Computed values

GFN1-xTB (tight binding) gives SnGe7 (P-43m) an incompressibility of 70 GPa.
PET-OMAD-S (machine-learned potential) gives PtSeTe (P3̄m1) (P3̄m1-type order, 25% pairs of dissimilar atoms) (remark: doubtful: it includes the strain energy of another functional's geometry) an energy per atom referenced to the P3̄m1-ordered phase with 50% unlike pairs of 10.27 meV atom⁻¹.
r2SCAN+rVV10 gives SrZrO3 (Imma) a computed bandgap of 4.06 eV.
DFT (PBE) predicts that BAlN₂ (C2) has an average high-frequency dielectric constant of 4.941 and an orientationally averaged refractive index in the long-wavelength limit of 2.223.
GFN1-xTB (tight binding) gives SnSi₅C₃Ge₃ (P3m1) (+1% strain applied along the [0001] axis) a volume per atom of 17.3 A^3/atom.
PET-MAD-S 1.6 (machine-learned potential) gives BaSrGa8 (C2/m) (+2% uniaxial strain along [100]) a volume per atom of 21.8 A^3/atom.
PET-OMat-S (machine-learned potential) predicts that VScC₂ (R3̄m) has a C44 of 173.2 GPa, a Hill-averaged Poisson ratio of 0.219, a longitudinal wave velocity of the polycrystalline aggregate of 9.490 km s⁻¹, a vt (polycrystal) of 5.691 km s⁻¹ and an elastic Debye temperature θD of 854.5 K.
PET-MAD-S 1.6 (machine-learned potential) gives GaInAs₂ (P4̄m2) (at the lattice parameters of InGaSb₂) a lowest q = 0 optical phonon frequency ν_opt (minus sign if imaginary) of 74.51 cm⁻¹.
HSE06@PBE predicts that dimagnesium silicate (Mg₂SiO₄) (Fd3̄m) (-2.4% strain applied along the [110] axis) has a computed Eg^dir of 7.004 eV. In the lab, unstrained Mg2SiO4 (forsterite, Pnma) shows a band gap of 8.8 eV.
DFT-LDA gives a nanosheet of ScGeGaTe₄ an average DOS within approximately ±0.2 eV of the Fermi level of 0.356 states/eV per atom.
optB88-vdW predicts that Ga₂SeS (P3m1) (biaxially strained by -1.5% in the (0001) plane) has a computed Eg^dir of 1.368 eV.
PBE+D3(BJ) gives In₂SeS (Pm) (-2% strain applied along the [100] axis) an a of 6.710 angstrom, a lattice constant b of 3.987 angstrom, a length of lattice vector c of 8.575 angstrom, a density of 5.138 g/cm³, a mean nearest-neighbour (NN) spacing of 2.561 angstrom and a shortest Se–X distance (X in the first shell) of 2.641 angstrom.